| Compound | Space group | System | Method | Photon energy at which the absorption coefficient reaches 10 μm⁻¹ [eV] | Reflectance (589 nm) [%] | Real part of the complex refractive index at 589 nm | 589 nm extinction coefficient | Real part of the complex refractive index at 193 nm | 193 nm extinction coefficient |
|---|---|---|---|---|---|---|---|---|---|
| CdPb3SSe3 | Amm2 | Pm order | r²SCAN | 1.877 | 45.48 | 4.979 | 0.886 | 1.032 | 1.514 |